N_O + H near the interface of amorphous HfO₂ on amorphous InGaZn₄O₇, in the amorphous InGaZn₄O₇, 0.5 Å away from interface 1 by r²SCAN (remark: one site in one model; the glass itself may hold the carrier; the passivant doesn't stay bonded at the defect; a nearby site is lower; a lower state of another sort isn't counted; includes a wider rearrangement of the stack; its depth differs with its charge; the same calculation in HSE06 missed its lab check) => transition level above valence band of amorphous InGaZn4O7 (+4/+3) 0.63 eV
H-decorated O vacancy near the interface of amorphous Al₂O₃ on amorphous InGaZn₄O₇, in the amorphous Al₂O₃, 0.7 Å away from interface 1 by HSE06 (remark: one site in one model; one charge is only metastable; the passivant doesn't stay bonded at the defect; includes a wider rearrangement of the stack; its depth differs with its charge; this method missed its lab check) => transition level above valence band of amorphous InGaZn4O7 (+3/+2) 4.67 eV, transition level above valence band of amorphous InGaZn4O7 (+3/+1) 2.91 eV